Simulation summary

Crystal, Symmetry, System, Theory, Result
InGaZnO4, P2/m, "Hf on In's site next to a vacancy of Ga, Ga and Zn ordered in rows, charge -1, spin 1/2, on the In site with 6 O at a mean 2.19 Å, about C1 symmetry", hybrid DFT (HSE06), total spin population on the Ga atoms -0.01 electrons; total spin population on the Hf atoms 0.00 electrons; total spin population on the In atoms 0.00 electrons; total spin population on the O atoms 0.99 electrons; total spin population on the Zn atoms 0.01 electrons
wurtzite gallium mononitride, P63mc, "antisite nitrogen on the gallium sublattice (N_Ga), charge +3, spin 1/2, about Cs symmetry", PBEsol on HSE06 geometries, total spin population on the Ga atoms 0.01 electrons; total spin population on the N atoms 0.99 electrons
β-gallium sesquioxide, -, "nitrogen substituting for oxygen (N_O), charge +2, spin 1/2, on the O site with 3 Ga at a mean 1.91 Å, about C1 symmetry", hybrid DFT (HSE06), total spin population on the Ga atoms 0.01 electrons; total spin population on the N atoms 0.69 electrons; total spin population on the O atoms 0.30 electrons